Within r2SCAN+rVV10, a Cr atom (in C5CrO5; bonded to 5 C, and to O of the surface) of the adsorbed product of the step Cr(CO)6 → Cr(CO)5* + CO on α-cristobalite SiO2(101) with 4.9 Q³ silanols/nm² (coverage 0.61 × 10¹⁴ cm⁻²) (remark: the product may have lower forms) is found to have a shortest bond length Cr-C of 1.83 Å, a longest bond length Cr-C of 1.91 Å, a bond length Cr-O (to the surface) of 2.19 Å and a height above the adsorbate-free surface's top heavy atom of 1.7 Å.